DFT results

a free-standing (100) slab of antipolar orthorhombic (Pbca) ZrO2 with 6 cation layers (indexed using lattice constants 10.1 × 5.3 × 5.1 Å, double-sided O adsorption as peroxo species, +1 O per face per lateral cell of 27 Å²) was studied in r2SCAN+rVV10 (remark: not checked against measurements), where its surface stress component parallel to the 5.08 Å lattice vector (positive = tensile) equals 3.50 N/m, its diagonal component of the surface stress tensor perpendicular to the 5.08 Å lattice vector (tension taken as positive) equals 3.80 N/m and its unsigned shear surface stress along the cell's 5.08 Å side equals 0.01 N/m.